ordered PbSe<sub>0.5</sub>Te<sub>0.5</sub> in Pmmn, #59, Pb<sub>Te</sub><sup>0</sup>, pure-element reservoirs, 32-atom supercell
functional: DFT (PBEsol)
remark: doubtful
ΔE<sub>f</sub>: 1.89 eV